We ran r2SCAN on an H atom (of a hydroxyl; nearest O at 0.968 and 2.46 Å; its O has In at 2.10 Å (which has 6 O), Zn at 2.11 Å (4 O), Zn at 2.43 Å (5 O)) at interstitial H (charge +1; as a hydroxyl; nearest metals Zn at 2.5 Å, In at 2.6 Å, Zn at 2.6 Å, Zn at 2.6 Å and In at 3.0 Å) in amorphous In-Zn oxide (In:Zn = 1:2) (remark: such values missed their lab check, which had only other elements; a learned potential made the glass; includes a lasting rearrangement of the glass) and found that its quadrupolar coupling C_Q(²H) is 0.298 MHz and its electric field gradient asymmetry parameter is 0.04. When an H atom (neighbours Zn at 1.59 Å (which has 3 O), In at 2.19 Å (5 O); nearest O at 2.51 and 2.69 Å) at an O vacancy holding two H (charge 0; as two H on metals; the missing O was bonded to 1 Ga and 3 Zn; nearest metals Zn at 1.9 Å, Zn at 2.0 Å, Zn at 2.5 Å, Ga at 3.2 Å and Zn at 3.3 Å) in In-Ga-Zn oxide (amorphous, 2:1:3 metal atomic ratio) is calculated with LAK on r²SCAN geometries (remark: such values missed their lab check, which had only other elements; a learned potential made the glass), the quadrupolar coupling C_Q(²H) is 0.059 MHz and the electric field gradient asymmetry parameter is 0.30. We ran HSE06 on r²SCAN geometries on an H atom (of a hydroxyl; nearest O at 1.015 and 1.59 Å; its O has Ga at 1.93 Å (which has 4 O), Zn at 2.08 Å (5 O), In at 2.22 Å (6 O)) at interstitial H (charge -1; as a hydroxyl; nearest metals Ga at 2.4 Å, Zn at 2.5 Å, In at 2.6 Å, In at 2.8 Å and In at 2.9 Å) in In-Ga-Zn oxide (amorphous, 3:1:1 metal atomic ratio) (remark: such values missed their lab check, which had only other elements; a learned potential made the glass; it may ionize in a larger cell; metals trap two of the electrons, and in HSE06 such forms are almost never as stable as charge +1; includes a lasting rearrangement of the glass) and found that its quadrupolar coupling C_Q(²H) is 0.159 MHz and its electric field gradient asymmetry parameter is 0.07. We ran r2SCAN on an H atom (of a hydroxyl; nearest O at 0.970 and 2.41 Å; its O has In at 2.21 Å (which has 6 O), In at 2.30 Å (5 O), In at 2.37 Å (6 O)) at interstitial H (charge +1; as a hydroxyl; nearest metals In at 2.6 Å, In at 2.6 Å, In at 2.9 Å, In at 3.4 Å and In at 3.5 Å) in amorphous indium zinc oxide with an atomic In:Zn ratio of 2:1 (remark: such values missed their lab check, which had only other elements; a learned potential made the glass) and found that its quadrupolar coupling C_Q(²H) is 0.291 MHz and its electric field gradient asymmetry parameter is 0.06.